Within rev-vdW-DF2, RhCl(CO)₂(a) → RhCl(CO)(a) + CO(a) on oxygen-precovered rhodium (111) at 6.0 O nm⁻² (lateral cell area: 1.01 nm²) (remark: the barrier may be too high, as the path starts above the reactants' lowest state) is found to have a Rh-C distance in the transition state (breaking bond) of 2.38 Å, a magnitude of the transition state's imaginary frequency (rigid slab) of 150 cm-1, a net Bader charge on the adsorbate in the transition state of -0.38 e and a zero-point correction to the forward barrier of -0.06 eV.